First-principles data

AuAgCl₆ in R3̄, no. 148 was studied in BEEF-vdW, where its lowest zone-centre optic mode frequency (negative when imaginary) equals 63.96 cm^-1. half-Heusler HfIrAs was studied in GGA-PBEsol, where its E_form equals -0.87 eV per atom. ordered CuS₀.₅Te₀.₅ in P4̄m2, no. 115 ((100) in-plane biaxial strain of +1.6%) was studied in MACE-MPA-0 (machine-learned potential), where its volume equals 21.6 Å^3/atom. Within GGA-PBEsol, Sc₂NiAl in P4/mmm, no. 123 is found to have an orientationally averaged ρλ figure of merit of 15.65 10⁻¹⁶ Ω m², an in-plane ρ_0 × λ (⊥ c) of 12.70 10⁻¹⁶ Ω m², a c-axis resistivity–mean free path product of 29.21 10⁻¹⁶ Ω m², a Poisson's ratio ν_H in the Hill approximation of 0.295, a longitudinal wave velocity of the polycrystalline aggregate of 6.036 km s⁻¹ and a transverse wave speed c_T in a polycrystalline solid of 3.257 km s⁻¹. CrMoNi₈ in P4/m, no. 83 was studied in PET-OMat-S (machine-learned potential), where its lowest zone-centre optic mode frequency (negative when imaginary) equals 160.5 cm^-1. Ti₃Mo₂ in R3̄m, no. 166 was studied in r²SCAN, where its a-axis lattice constant equals 4.494 Å, its lattice parameter c equals 13.90 Å, its density ρ equals 6.878 g/cm³ and its mean NN distance equals 2.641 Å. Within HSE06, MnRe3Ga4Si4 in I4mm (+3% uniaxial strain along [110], other dimensions held) is found to have a calculated E_gap of 0.77 eV. Within HISS, TaMo₂ in Cmcm, no. 63 is found to have a lowest zone-centre optic mode frequency (negative when imaginary) of 124.9 cm^-1. lead diselenide in I4/mcm, no. 140 was studied in LAK, where its calculated E_gap equals 0.45 eV. Within SG4, niobium ((001) in-plane biaxial strain of +1%) is found to have an in-plane ρ_0 × λ (⊥ c) of 3.907 10⁻¹⁶ Ω m², a c-axis resistivity–mean free path product of 3.798 10⁻¹⁶ Ω m², a total energy per atom referenced to zero strain of 2.468 meV atom⁻¹ and a half-trace of the in-plane stress tensor (compression negative) of 2.353 GPa. Within GGA-PBEsol, cesium nitrate in R3m, no. 160 (remark: doubtful) is found to have a direction-averaged hole mass m_h (harmonic mean) of 7.542 m0. Within r²SCAN, CaPd₅Si in P4/mmm, no. 123 is found to have a ρ_ab (phonon-limited, 300 K) of 7.674 μΩ·cm, a ρ_ph(300 K) along c of 7.657 μΩ·cm, a λ_e-ph of 0.113 and an electron MFP at 300 K of 29.33 nm. Within r²SCAN, InGeSn4Te6 in C2/m (remark: doubtful: the cell and its end members may not have kept one structure) is found to have an alloy formation enthalpy from the P3̄m1 parent compounds InSn₂Te₃ and GeSn₂Te₃ of 2.876 meV atom⁻¹. YZnSbS in R3̄m, no. 166 was studied in HSE06+D3(BJ), where its calculated E_gap equals 0.86 eV. Within GGA-PBEsol, CdMgSSe in Cm, no. 8 (remark: without LO-TO splitting) is found to have a highest-frequency Γ mode without LO–TO splitting of 325 cm^-1. Within MACE-MPA-0 (machine-learned potential), Ba₂SrCdS₄ in P2/m, no. 10 is found to have a Voigt–Reuss–Hill shear modulus of 14.84 GPa, an isotropic Young's modulus in the Voigt–Reuss–Hill (VRH) scheme of 40.21 GPa, a Poisson's ratio ν_H in the Hill approximation of 0.354, a longitudinal wave velocity of the polycrystalline aggregate of 3.893 km s⁻¹, a transverse wave speed c_T in a polycrystalline solid of 1.849 km s⁻¹ and a Debye temperature (elastic) of 202.0 K. Within GGA-PBEsol, Gd₅ScTeO₁₂ in P1, no. 1 is found to have a calculated E_gap of 2.37 eV. Sc₂Au₃Zn in P3̄m1, no. 164 was studied in PET-OMat-S (machine-learned potential), where its E_form equals -0.70 eV per atom. KSrMg4 in F-43m was studied in r²SCAN (remark: without LO-TO splitting), where its highest-frequency Γ mode without LO–TO splitting equals 222 cm^-1. Within GGA-PBEsol, SiGeO4 in Cc (+1.6% biaxial strain in the (001) plane, other dimensions held) is found to have a static relative permittivity of 4.6. ordered InP₀.₆As₀.₄ in C2, no. 5 was studied in r²SCAN, where its direction-averaged hole mass m_h (harmonic mean) equals 0.113 m0. Within LDA, In2S2Se in R-3m is found to have a Voigt–Reuss–Hill shear modulus of 25.63 GPa, an isotropic Young's modulus in the Voigt–Reuss–Hill (VRH) scheme of 64.79 GPa, a c11 of 124.2 GPa, a c12 of 45.11 GPa, a c13 of 24.04 GPa and a c33 of 42.83 GPa. Within r²SCAN, LaY2LuO6 in P3m1 (-1.5% biaxial strain in the (0001) plane) is found to have a static relative permittivity of 20.0. Within GGA-PBEsol, Sr₂ZrSnO₆ in C2/m, no. 12 is found to have a static relative permittivity of 25.0. Sr₂AgAu₃Al₆ in P6̄m2, no. 187 was studied in r2SCAN+SOC (remark: doubtful: it includes the strain energy of another functional's geometry), where its alloy formation enthalpy from the P6/mmm parent compounds SrAg₂Al₃ and SrAu₂Al₃ equals -1.942 meV atom⁻¹. rock-salt cadmium sulfide in Fm3̄m, no. 225 ((110) in-plane biaxial strain of +0.5%) was studied in GGA-PBEsol, where its total energy per atom referenced to zero strain equals 0.292 meV atom⁻¹ and its half-trace of the in-plane stress tensor (compression negative) equals 0.690 GPa. Within GGA-PBEsol, In₆AlP₇ in R3m, no. 160 (remark: without LO-TO splitting) is found to have a highest-frequency Γ mode without LO–TO splitting of 433 cm^-1. Within GGA-PBEsol, BeCu2SnS4 in I-4 is found to have a highest Gamma-point phonon wavenumber of the calculated cell of 519.9 cm^-1. HfFe₄Au in F4̄3m, no. 216 was studied in HSE06, where its calculated E_gap equals 0.00 eV. Within GGA-PBEsol, Mn₄Rh₄BiSb₃ in P4̄3m, no. 215 is found to have an E_form of -0.12 eV per atom. Within G0W0+BSE, cadmium metasilicate in R3̄, no. 148 is found to have a refractive index at 589 nm including excitonic effects of 1.900. When CdSiO3 (orthorhombic) is measured, the refractive index is 1.739 (at 589 nm, single value). SnPb₆S₃Te₄ in Cm, no. 8 was studied in LDA, where its volume equals 29.2 Å^3/atom.